First-principles data

With SevenNet-l3i5+D3(BJ) (machine-learned potential), we obtain for OsSrK2O6 (Fm-3m, no. 225) a bulk modulus of 72 GPa.

Calculations on ZrYB4 (Immm, no. 71) with PBEsol yield a bulk modulus of 210 GPa.